DFT results

## hexagonal BN, H at an interstitial site neighboring a B-on-N antisite defect, at the measured lattice, charge 0, spin 1/2, about Cs symmetry, nucleus: B with 2 N at 1.43 to 1.44 Å and 1 B at 1.59 Å, 1.59 Å from the atom with the most spin, mean of 2 alike
r2SCAN on HSE06 geometries results
remark: in a test radical the isotropic part was over 25% off the all-electron value
isotropic ¹¹B hyperfine coupling constant: -16.3 MHz
axial part b of the boron-11 hyperfine tensor (where A∥ = a + 2b): 3.80 MHz

## quartz (SiO2) (P3221, no. 154), S on the O site neighboring B on the Si site, charge +2, spin 1/2, about C1 symmetry, nucleus: B with 3 O at 1.32 to 1.52 Å, part of the defect, 3.53 Å from the atom with the most spin
DD-PBE0 on HSE06 geometries results
isotropic ¹¹B hyperfine coupling constant: -0.66 MHz
axial part b of the boron-11 hyperfine tensor (where A∥ = a + 2b): 0.62 MHz
boron-11 quadrupole coupling constant (QCC): 3.23 MHz
Voronoi atomic spin population ρ: 0.000 electrons

## 3C-SiC, P on the Si site neighboring B on the C site, 3C polytype, charge +1, spin 1/2, about Cs symmetry, nucleus: B with 1 P at 1.86 Å and 3 Si at 1.95 to 2.02 Å, part of the defect and with the most spin
DD-PBE0 on HSE06 geometries results
remark: probably depends on the cell's size
isotropic ¹¹B hyperfine coupling constant: 9.69 MHz
axial part b of the boron-11 hyperfine tensor (where A∥ = a + 2b): 20.4 MHz
boron-11 quadrupole coupling constant (QCC): 1.47 MHz
Voronoi atomic spin population ρ: 0.287 electrons

## wurtzite GaN (P63mc), B on Ga's site next to In on Ga's site, charge +1, spin 1/2, about C1 symmetry, nucleus: B with 3 N at 1.51 to 1.54 Å, part of the defect, 2.78 Å from the atom with the most spin
r2SCAN on HSE06 geometries results
remark: in a test radical the isotropic part was over 25% off the all-electron value
isotropic ¹¹B hyperfine coupling constant: -0.22 MHz
axial part b of the boron-11 hyperfine tensor (where A∥ = a + 2b): 0.47 MHz